Calculated properties

At the rev-vdW-DF2 level, the H-transfer step from adsorbed CH₂CCHC(CH₂)O to the Mo(110) surface, CH₂CCHC(CH₂)O* → CH₂C(O)CHCCH* + H* (remark: not checked against measurements) shows a reaction energy E_rxn, non-interacting separate adsorbates of -0.79 eV. At the transition-state theory on HSE06-D3(BJ)//r2SCAN+rVV10 level, the reaction O-H* + MoOCl4 → O-MoOCl3* + HCl (first ligand exchange) on α-cristobalite SiO2(101) with 4.9 single silanols per nm² (1.63 nm² cell) (remark: r2SCAN+rVV10 missed its lab check on barriers; the products lie above the transition state) shows a log10 of the gas-surface reaction rate in s⁻¹ per free site at a reactant gas pressure of 1 Torr and 400 °C of 4.2, a log10[k(100 °C)/s⁻¹], starting from the adsorbed state of 7.0, a log10[k(200 °C)/s⁻¹], starting from the adsorbed state of 8.2, a log10[k(300 °C)/s⁻¹], starting from the adsorbed state of 9.1 and a log10[k(400 °C)/s⁻¹], starting from the adsorbed state of 9.7. At the RPBE//r2SCAN+rVV10 level, the reaction Ag* + Cl* → Ag vacancy + AgCl(g) at a top Ag atom (originally bonded to 4 Cl) on AgCl(100) (1.81 nm² cell) (remark: not checked against measurements; the whole slab distorted, so it may not be the real surface) shows an E_des(etch product) of 0.99 eV. At the optB88-vdW//rev-vdW-DF2 level, the CCHCH₂CCCHCHC* fragmentation step giving CCH₂CHC* + CCHCHC* on an Ru(0001) slab (remark: the same calculation in rev-vdW-DF2 missed its lab check; close to its periodic image, so may depend on the cell's size) shows an Ea from the adsorbed reactant of 0.92 eV. According to LDA on r2SCAN+rVV10 geometries, anatase TiO₂ (101) (bulk I41/amd, free-standing slab, 4 cation layers) (2×1 cell, with 2 NH3 taken up on each face per 39 Å² cell) (remark: not checked against measurements; sensitive to the arrangement of H) has a size of the vacuum-level shift from one face to the other of 0.01 eV. At the r2SCAN level, a Ga atom (neighbours O at 1.87, 1.87 and 1.90 Å; H at 1.77 Å; nearest metal Zn at 2.90 Å; 1.74 Å from the defect) at an O vacancy holding one H (charge 0; as H on metal; the missing O was bonded to 3 In and 1 Ga; nearest metals Ga at 1.7 Å, In at 2.0 Å, In at 2.3 Å, In at 2.5 Å and Ga at 3.4 Å) in InGaZnO₄ (amorphous) (remark: a learned potential made the glass; this form is never the stable one in HSE06) shows a s contribution to the local spin moment in the PAW sphere of 0.033 electrons, a p-projected spin density integrated over the atomic PAW sphere of 0.058 electrons and a nd↑ − nd↓ in the atom's PAW sphere of 0.011 electrons. At the RPBE//rev-vdW-DF2 level, Ir(MeCp)(cod) adsorbed on Ir(111) precovered with 0.6 (MeCp) per nm² (1.61 nm² cell, cod: 1,5-cyclooctadiene) (remark: the same calculation in rev-vdW-DF2 missed its lab check on clean surfaces) shows an Ead (negative = bound) of 0.51 eV. According to LDA, perovskite SrTiO3 with 1 Hf for Ti in 4 formula units ((001) film clamped to the lattice of LaNiO3, space group P4, pseudocubic axes a ≤ b, single domain at 0 K and fixed strain) (remark: the same calculation in r2SCAN+rVV10 missed its lab check; for one orientation of the dopants; the cell is polar, so this may be a frozen ferroelectric's response; r2SCAN+rVV10 missed a lab check of how strain shifts anatase's soft mode; omits the quantum motion that keeps real SrTiO3 non-polar) has an induced out-of-plane polarisation at a field of 1 MV/cm, in the softer sense of 3.57 μC/cm² and an energy stored per unit volume at a through-thickness field of 1 MV/cm of the softer polarity of 1.81 J/cm³. According to B3LYP-D4/C-PCM with 12 explicit outer waters, [Co(C₂H₃N₃)₂(H₂O)₄]²⁺ dissolved in water (octahedral, quartet, ligand bound by 2 ring N, protonated at ring N ×2; ligand, in any protonation state: 1,2,4-triazole) has an average distance from cobalt to the nitrogen donor in the ligand's ring of 2.107 angstrom, a ⟨r(Co–OH2)⟩ of 2.168 angstrom, a number of solute–H···OH₂ hydrogen bonds to the outer waters of 9 and a nHB accepted from outer-shell waters of 4. According to rev-vdW-DF2, SiIOCH₃(ads) on TaSi₂(10-12) with Si termination (remark: a pose with a barely broken bond is lower; some starts fell apart, so it may be short-lived) has a Si–I bond distance in the adsorbate of 2.51 angstrom. According to r2SCAN, the Ba_Si defect in α-Si₃N₄ (on the 6c site with 4 N neighbours at a mean 1.74 Å) has a nearest-neighbour distance dNN of Ba (neighbour: N), charge 0 of 2.53 angstrom, a Ba displacement from the ideal lattice site, charge state 0 of 2.30 angstrom, a nearest-neighbour distance dNN of Ba (neighbour: N), charge -1 of 2.54 angstrom, a Ba displacement from the ideal lattice site, charge state -1 of 2.31 angstrom, a nearest-neighbour distance dNN of Ba (neighbour: N), charge -2 of 2.50 angstrom and a Ba displacement from the ideal lattice site, charge state -2 of 2.34 angstrom. According to scalar-relativistic ωB97M-V, the Zn–Pd pair (neutral atoms, isolated) (lowest electronic state found, relative to the separate atoms) (remark: not checked against measurements) has an interaction energy at a separation of 1.3 Å of 37.84 eV, an interaction energy at a separation of 1.4 Å of 23.45 eV, an interaction energy at a separation of 1.5 Å of 14.27 eV, an interaction energy at a separation of 1.6 Å of 8.412 eV, an interaction energy at a separation of 1.8 Å of 2.320 eV and an interaction energy at a separation of 2 Å of -0.028 eV. According to HSE06, the Na_W defect in 2H-WSe₂ (#194) (with the pure elements as reservoirs) (remark: a hybrid suits this metal reservoir poorly; not checked against measurements) has a defect formation energy with EF halfway between the VBM and CBM of 4.19 eV, a favored charge state for the Fermi level at the gap center of -1 e, a defect formation energy of the 0 charge state for EF at the valence band edge of 4.47 eV, a defect formation energy of the -1 charge state for EF at the valence band edge of 4.95 eV and a defect formation energy of the -2 charge state for EF at the valence band edge of 5.87 eV. At the BEEF-vdW on rev-vdW-DF2 geometries level, an ordered monolayer of the sulfonic acid C4H10O3S (R-SO3H → RSO3* + ½ H2, R = butyl) on pristine (110) facet of W (4.72 molecules per nm², 1 per cell) (remark: not checked against measurements) shows a monolayer formation energy per molecule from the uncoated substrate and the vapor (negative values favorable) of -2.25 eV and a bare-substrate work function of 5.07 eV. At the r2SCAN ΔSCF on r2SCAN+rVV10 geometries level, a C atom (in C5H5Co; bonded to H, 2 C and Co; one of 5 alike) of the adsorbed product of the step Si-H* + CoCp2 → Si-Co(C5H5)* + CpH on (2×1)-reconstructed Si(100) surface with each dimer atom capped by one H (coverage 0.85 per nm²) (remark: not checked against measurements; the product may have lower forms; less sure, as electrons probably drifted into a level that the hole pulls down) shows a C 1s BE shift from C with 4 bonded H neighbors in CH₄ vapor of -1.44 eV and a screening term in ΔEB(C 1s) relative to C bound to 4 H in CH₄(g) of -3.36 eV. According to r2SCAN+rVV10, a single NbOCl₂ sheet adopting the NbOI₂ crystal structure (at -4% biaxial strain, relaxed from a polar start) (remark: not checked against measurements; it has no polar well) has a Nb-O distance (Nb with 6 neighbors) of 1.87 Å, a shortest Nb-Cl bond distance (Nb coordination number 6) of 2.44 angstrom and a maximum Nb-Cl distance for Nb with 6 neighbors of 2.52 angstrom. At the RPBE-D3(0) on r2SCAN+rVV10 geometries level, free-standing monolayer h-BN with one H-functionalized pore (six-atom ring vacancy, one H at each of the 6 rim sites) and a single H₂O molecule on the sheet (remark: r2SCAN+rVV10 missed its lab check on the few such cases measured) shows an E_ads (physisorption, negative = bound) of -0.236 eV. According to optB88-vdW//rev-vdW-DF2, SiI₂_ads → SiI_ads + I_ads on silicon-terminated tetragonal WSi₂(112) (remark: the same calculation in rev-vdW-DF2 missed its lab check; the saddle is mainly another motion than the bond's breaking) has a transition-state energy relative to the gas-phase reactant of -2.36 eV. According to r2SCAN, an In atom (neighbours O at 2.06, 2.07, 2.10 and 2.15 Å; H at 1.87 Å; nearest metal In at 3.32 Å; 1.87 Å from the defect) at an O vacancy holding one H (charge -1; as H on metal; the missing O was bonded to 3 In and 1 Ga; nearest metals Ga at 1.6 Å, In at 1.7 Å, In at 2.3 Å, In at 2.5 Å and Ga at 3.7 Å) in amorphous mixed oxide of indium, gallium and zinc in the atomic proportions 3:2:1 (remark: such values missed their lab check, which had only other elements; a learned potential made the glass; it may ionize in a larger cell; metals trap two of the electrons, and in HSE06 such forms are almost never as stable as charge +1) has a ¹¹⁵In NQCC (C_Q) of 113 MHz and a quadrupolar asymmetry parameter ηQ of 0.75. According to optB88-vdW//rev-vdW-DF2, Ni(CH₃N(CH₃)CH₂CHN(CH₃)CH₃)Cl₂ adsorbed on the Ni(111) surface (remark: the same calculation in rev-vdW-DF2 missed its lab check; some starts fell apart, so it may be short-lived) has a formation energy relative to Ni(s), CH₄(g), NH₃(g), HCl(g) and H₂(g) of 2.61 eV. According to PBEsol + Landauer transport, a junction of two fcc Rh(111) electrodes with 7.1 H atoms per nm² between them (listed from the bottom up, close-packed rows parallel, the two leads aligned) (remark: the same calculation in r2SCAN missed its lab check on sharp joins of pure metals; an idealized interface) has a specific resistance of 0.0502 fΩ m², an electron reflection coefficient R (mean) of 9.96 % and a conductance per area from the Landauer formula of 1.982 ×10¹⁵ S/m². At the ωB97X-D3(BJ) level, gaseous CF2ClI (name: chlorodifluoroiodomethane) shows a Hirshfeld atomic charge of C of 0.12 e, a partial charge per F atom (Hirshfeld) of -0.07 e, a Hirshfeld atomic charge of Cl of -0.02 e and a Hirshfeld atomic charge of I of 0.04 e. At the TASK level, a Ga vacancy near the interface of Al2O3 on GaN(0001) (6.1 Å into the GaN from interface 1, the Ga face, (0001), of GaN against Al2O3, at a site bonded to 4 N) (remark: one site in one model; not converged with the cell's size; the same calculation in HSE06 missed its lab check) shows an ε(-2/-3) − E_VBM, GaN of 1.72 eV. According to RPBE, diffusion of Co-site W via Co vacancies in fluorite-type CoSi₂ (#225) (path: the lowest for long-range travel) (remark: not checked against measurements) has a migration energy barrier of 2.37 eV, a pressure derivative of the migration barrier, dE_m/dP of 5.5 Å3, a biaxial strain sensitivity of the activation energy for migration, (001) plane, tension positive, signed minimum over orientations of -159 meV/%, a strain derivative of the migration barrier for biaxial strain in the (001) plane (tensile positive), maximum over orientations of 87 meV/%, a lowest (signed) strain coefficient of the migration energy among orientations, under uniaxial tension along [100] of -94 meV/% and a (∂Em/∂ε)_max over orientations, uniaxial stress along [100], tension positive of 57 meV/%.